First-principles data

| crystal | symmetry | case | theory | remark | result |
|---|---|---|---|---|---|
| ordered Sn$_{0.5}$Si$_{0.5}$O$_2$ | P2$_1$, no. 4 | +0.75% shear strain between [001] and [010] | DFT (PBEsol) | - | E$_{strain}$ -0.059 meV per atom; stress in shear 0.108 GPa |
| FePtB | Cm | - | r2SCAN meta-GGA | - | magnetization M 0.91 μB/atom |
| TaInPb$_2$O$_6$ | Pmm2, no. 25 | - | DFT (PBE) | doubtful | m$_h$* (harmonic average over directions) 0.678 m_0 |
| Ge$_3$N$_4$ | I$\bar{4}$3d, no. 220 | - | SevenNet-l3i5+D3(BJ) (machine-learned potential) | - | V/N 11.4 Å^3/atom |
| SnGeS3Se | Ima2 | - | SevenNet-0 (machine-learned potential) | - | Voigt–Reuss–Hill shear modulus 17.94 GPa; Young's modulus (Voigt–Reuss–Hill average) 45.82 GPa; VRH Poisson's ratio 0.277; polycrystalline longitudinal sound velocity 3.667 km/s; shear sound speed (polycrystalline) 2.037 km/s; Θ$_D$ (elastic) 235.9 K |
| K2NaCl3 | I4/mmm | -1% biaxial strain in the (001) plane | WC | - | calculated direct gap E$_g$,dir 4.860 eV |
| HfFeP | Pnma | - | DFT (PBE) | - | V/N 13.6 Å^3/atom |
| MnSrSbF | P4/nmm, no. 129 | +1.5% biaxial strain in the (001) plane | HSEsol | - | magnetization M 0.00 μB/atom |